[rev-vdW-DF2] (101) surface of α-cristobalite SiO2 with 4.9 Q³ silanols/nm², band of the Si-O stretch of OH bonded to Si and Zr (one mode per cell) at the reacting site before the step Zr-O-H* + Hf(NMe2)4 → Zr-O-Hf(NMe2)3* + HNMe2 (earlier: ZrCl4 binds at O-H and loses Cl as HCl, then H2O replaces the grafted group's Cl with OH, releasing HCl (three times)), cell area 1.6 nm²: ⟨d⟩ of the stretching bonds = 1.679 Å